Simulation summary

[HSEsol] Sr8Hg7CdS16 (P-1): calculated energy gap including spin-orbit interaction = 2.96 eV, theoretical density = 5.38 g/cm3, formation energy ΔEcp relative to the most competing phases = 71 meV atom⁻¹
[HSEsol] Tl24MgZn7Cl40 (I-4m2): calculated energy gap including spin-orbit interaction = 3.74 eV, theoretical density = 5.72 g/cm3, formation energy ΔEcp relative to the most competing phases = 4 meV atom⁻¹